r2SCAN+rVV10 gives Cs2PbTeSe in P21/m a V_zz(Pb) of -34.0 ×10²¹ V/m², a η_Q(Pb) of 0.02, a V_zz(Te) of -25.9 ×10²¹ V/m², a η_Q(Te) of 0.51, a V_zz(Se) of 23.9 ×10²¹ V/m² and a η_Q(Se) of 0.14.

r2SCAN meta-GGA predicts that ScZn2In in Ama2 has an unscreened free-electron (Drude) plasma energy of 4.72 eV, a minimum unscreened plasma energy over polarizations of 3.97 eV, a lowest plasmon excitation energy of 12.86 eV, a plasmonic quality factor −ε_1/ε_2 at 633 nm of 0.13, a solar absorptance α_s (opaque) of 39 % and a luminous transmittance T_lum for a 10 nm thin film of 22 %.

r2SCAN shifted to the HSE06 gap gives ZrSn(BO3)2 in R-3 a long-wavelength index of refraction of 2.01, an ε_∞ of 4.04, a RI at 589 nm of 2.07, a zero-frequency electronic birefringence Δn(0) of 0.068, a Δn(589 nm) of 0.071 and an Abbe number V_d of 25.

r2SCAN meta-GGA gives LaPtZn4 in Pmma an enthalpy of formation of -0.5 eV atom⁻¹.

r2SCAN+rVV10 gives Cd3In2S6 in R3 an electron effective mass m* of 0.22 m_e.

r2SCAN+rVV10 predicts that PtSBr2 in P-1 has a shortest Pt–S distance of 2.25 Å, a shortest S–Br distance of 2.26 Å and a shortest Pt–Br distance of 2.51 Å.

r2SCAN+rVV10 predicts that MoSbOF9 in P21/c has a calculated density of 3.96 g/cm³.

r2SCAN+rVV10 predicts that Y4PTe2S in P2/m has an Y 4d PDOS at E_F (states/eV/Y atom) of 0.60, a P 3p PDOS at E_F (states/eV/P atom) of 0.060, a Te 5s PDOS at E_F (states/eV/Te atom) of 0.005, a Te 5p PDOS at E_F (states/eV/Te atom) of 0.083 and a S 3p PDOS at E_F (states/eV/S atom) of 0.045.